Q: What does r²SCAN give for WMo2Ru5 (Fmm2)?
A: The principal EFG component V_zz at the W site is -8.13 ×10²¹ V/m², the (V_xx − V_yy)/V_zz at the W site is 0.76, the principal EFG component V_zz at the Mo site is 2.49 ×10²¹ V/m², the (V_xx − V_yy)/V_zz at the Mo site is 0.56, the magnitude of e²qQ/h at the Mo site is 1.32 MHz and the highest zero-field quadrupole resonance frequency of the Mo nuclei is 0.376 MHz.

Q: What does r²SCAN give for Mg2AuBi (P4/mmm)?
A: The average Mg Bader charge is 1.56 e, the average Au Bader charge is -2.13 e and the average Bi Bader charge is -0.99 e.

Task: estimate the r²SCAN result for CuCr4VSe8 (#216).
Answer: K/μ 2.45, longitudinal acoustic velocity 4.74 km s⁻¹, shear wave velocity 2.44 km s⁻¹, v_m 2.73 km s⁻¹, Θ_D 296 K and theoretical minimum κ_L 0.71 W/m-K

Task: estimate the r2SCAN+U result for MnSO4·H2O (C2/c).
Answer: elastic tensor component C46 4.1 GPa

Task: estimate the r²SCAN result for ZrAu (#129).
Answer: wavelength of the reflectance dip 700 nm and reflectance at the dip 48 %

Q: What does r2SCAN+U+rVV10 give for FeTeBr7 (#1)?
A: The bulk modulus B_0 is 12 GPa.

Task: estimate the r²SCAN result for Sc2Mg2Tc (#139).
Answer: resistivity × MFP, worst axis 16.2 ×10⁻¹⁶ Ω m²

Q: What does r2SCAN+rVV10 give for Ti2IrSe6 (#12)?
A: The ε″ (interband, 0.5 eV) is 5.2, the ε″ (interband, 0.75 eV) is 8.2, the ε″ (interband, 1 eV) is 12, the ε″ (interband, 1.25 eV) is 12, the ε″ (interband, 1.5 eV) is 9.2 and the ε″ (interband, 2 eV) is 8.1.

Q: What does r2SCAN+rVV10 give for Mg2In2S5 (P-3m1)?
A: The energy separation ΔE to the next valence band is 0.00 eV.

Q: What does r²SCAN give for LaGaAl3 (#107)?
A: The bulk modulus B_0 is 76 GPa.

Task: estimate the r²SCAN result for Y4SnSeS2 (P2/m).
Answer: N_4d(E_F) of Y in states/(eV·Y atom) 0.51, N_5s(E_F) of Sn in states/(eV·Sn atom) 0.002, N_5p(E_F) of Sn in states/(eV·Sn atom) 0.23, N_4p(E_F) of Se in states/(eV·Se atom) 0.074 and N_3p(E_F) of S in states/(eV·S atom) 0.056

Q: What does r²SCAN give for YScNiPt (#216)?
A: The Re(ε) at 633 nm is -3.6 and the optical dielectric constant (imaginary part, 633 nm) is 9.6.

Q: What does HSE06 give for MgV3O(PO4)3 (P21)?
A: The largest absolute integrated magnetization in any V atomic sphere is 1.57 Bohr magnetons.

Q: What does r2SCAN+rVV10 give for RaSr2Po3 (#164)?
A: The theoretical minimum direct band gap is 2.15 eV and the theoretical E_g (with SOC) is 1.13 eV.

Task: estimate the r2SCAN+U result for MnSO3 (#148).
Answer: K/μ 2.51, longitudinal acoustic velocity 5.49 km s⁻¹, shear wave velocity 2.80 km s⁻¹, v_m 3.13 km s⁻¹, Θ_D 397 K and theoretical minimum κ_L 1.1 W/m-K

Task: estimate the r²SCAN result for Sr2RhTiO6 (#12).
Answer: magnetization M 0.1 μ_B/atom